Fe_4 on unpassivated Si(100) p(2×2) (buckled-dimer reconstruction) (most stable of the structures adsorbed flat) was studied in r²SCAN+rVV10 (remark: an atom lies within the surface; the lowest form lies wholly beneath the top layer; its magnetic state differs between methods; the flat form isn't level), where its minimum intra-cluster Fe-Fe bond length equals 2.65 Å, its min. distance to a surface silicon atom equals 2.30 Å, its net spin magnetisation of the cluster by Hirshfeld partitioning equals 5.2 μ_B and its E_adh, frozen free-cluster reference (positive = bound) equals 12.32 eV.
gaseous BeCl2 (name: beryllium dichloride) was studied in binary-encounter-Bethe (BEB) theory on G0W0 levels//ωB97X-D3(BJ) (remark: not checked against measurements), where its total cross section for ionization by electron impact at 15 eV equals 0.885 Å², its total cross section for ionization by electron impact at 20 eV equals 3.07 Å², its total cross section for ionization by electron impact at 30 eV equals 5.84 Å², its total cross section for ionization by electron impact at 50 eV equals 7.94 Å², its total cross section for ionization by electron impact at 70 eV equals 8.24 Å² and its total cross section for ionization by electron impact at 100 eV equals 7.84 Å².
Within PBEsol + Landauer transport, Mo at the Σ3(112)[1-10] symmetric tilt GB in fcc Cu (sitting substitutionally on Cu positions, solute excess counted as 3.19 solute atoms per nm²) (remark: the same calculation in r2SCAN missed its lab check on pure metals' clean boundaries; what a magnetic solute adds depends strongly on the functional; the functionals differ on the solute's moment; may not be converged; its magnetic state is unsure) is found to have a spin-up specific resistance of 2.20 fΩ m² and a specific resistance for spin-down electrons of 2.20 fΩ m².
a short-circuited MIM structure (insulator: wurtzite ZnO(0001), electrodes: MoSi2(110)) (8 cation planes thick, tetragonal MoSi2 strained to fit the film, abrupt single-domain model, at the interface that the polarization points toward) was studied in r²SCAN+rVV10 (remark: not checked against measurements; the electrode is strained by up to 5.6%), where its height of the first electrode layer above the film's outermost cations equals 2.53 Å, its electrode rumpling (first atomic layer) equals 0.43 Å, its electrode Bader charge (half nearest the interface) equals -0.68 e/nm², its average Bader charge of the film's outermost O atoms equals -1.25 e and its greatest out-of-plane protrusion of the film's O atoms past its interfacial cation layer equals -0.65 Å.